DFT results

NpOSe [P4/nmm] by r²SCAN (remark: doubtful) → theoretical bandgap 0.00 eV
CoFeB$_{2}$ [Pmc2$_{1}$] by DFT-LDA → theoretical bandgap 0.00 eV
Hf2InNi4Zn, film, in (10-10) orientation,, thickness ≈ 7 Å, Pt substituted for the outermost Ni by HSE → theoretical bandgap 0.00 eV
ZnCa$_{4}$Ba [P4/mmm] by GGA-PBEsol → theoretical bandgap 0.00 eV
CaBa$_{8}$Se$_{3}$Te$_{6}$ [P31m] by r²SCAN0 → theoretical bandgap 3.20 eV
Cu$_{3}$Pd(1 0 0) surface [I4/mmm], t$_{film}$ = 5.5 Å by r²SCAN → theoretical bandgap 0.00 eV; vs observed: bulk Cu3Pd (Fm-3m): band gap 0 eV (a metal, no gap)
Zr$_{3}$Se$_{4}$Te$_{2}$ [C2/m], atomically thin sheet, 2-layer-thick film by HSE06+D3(BJ) → theoretical bandgap 0.40 eV
PbCsBr$_{3}$ [P4/mbm] by DD-r²SCANH → theoretical bandgap 3.33 eV
Ge2SeTe [Cm], (010) surface, 4.0 Å film by GW (G0W0@PBE) → theoretical bandgap 1.73 eV
beta-KBH$_{4}$(1 0 0) surface, t$_{film}$ = 9.3 Å by LAK → theoretical bandgap 6.08 eV
SnMgCs$_{2}$Te$_{4}$(1 0 0) surface [I$\bar{4}$2m], t$_{film}$ = 4.5 Å by HSE → theoretical bandgap 2.42 eV
HfSe3 [P21/m] by HSE06+D3(BJ) → theoretical bandgap 0.62 eV; vs observed: optical gap 1.02 eV (ZrSe3 type, diffuse reflectance spectroscopy)
Mg2C3 [C2/m], (100) surface, 14.0 Å film by N12-SX → theoretical bandgap 1.64 eV
Al$_{4}$GaInP$_{2}$Sb$_{4}$ [Cm] by evGW@r²SCAN → theoretical bandgap 1.61 eV
ordered Sn$_{0.45}$Ge$_{0.15}$Si$_{0.4}$ [C2] by HSE → theoretical bandgap 0.40 eV
Rh5Ni4 [I4/mmm], (001) surface, 5.5 Å film by r²SCAN → theoretical bandgap 0.00 eV
Mn$_{2}$GeSe$_{4}$(1 0 1) surface [I$\bar{4}$2m], t$_{film}$ = 10.1 Å by HSE (remark: not the ground state) → theoretical bandgap 1.92 eV
CdRb$_{2}$F$_{4}$(0 0 1) surface [I4/mmm], t$_{film}$ = 20.7 Å by r²SCAN+rVV10 → theoretical bandgap 4.61 eV
GaPt$_{2}$CaSi [P4/nmm] by HSE12s → theoretical bandgap 0.00 eV
SrBa$_{2}$S$_{3}$(10$\bar{1}$0) surface [P$\bar{3}$m1], t$_{film}$ = 7.6 Å by AM05 → theoretical bandgap 2.43 eV
Zn$_{5}$Pt$_{6}$Mn(0 1 0) surface [Cmmm], t$_{film}$ = 6.0 Å by GGA-PBEsol (remark: not the ground state) → theoretical bandgap 0.00 eV
Zn$_{2}$Ti$_{3}$O, (001) thin film, thickness ≈ 8 Å, indices referred to the ordered cell, Cr substituted for the outermost Ti by HSE → theoretical bandgap 0.00 eV
CuBaPS$_{4}$(1 0 0) surface [I$\bar{4}$], t$_{film}$ = 16.9 Å by HISS → theoretical bandgap 3.79 eV
tetragonal CeC$_{2}$ [I4/mmm] by HSE → theoretical bandgap 0.00 eV; vs observed: band gap 0 eV (CaC2 type, metallic, no gap)